According to harmonic transition-state theory on RPBE//rev-vdW-DF2, the reaction Rh(acac)(CO)2* → Rh(acac)(CO)* + CO* on Rh(111) precovered with 10.2 O per nm² (1.57 nm² cell, acac: acetylacetonate) (remark: DFT didn't follow the whole path; may be too fast, as any rise to the separated fragments isn't counted; the reactant is unbound in this method, so this means little) has a lg(k_fwd/s⁻¹) at 200 °C of 5.0, a lg(k_fwd/s⁻¹) at 300 °C of 6.3 and a lg(k_fwd/s⁻¹) at 400 °C of 7.3.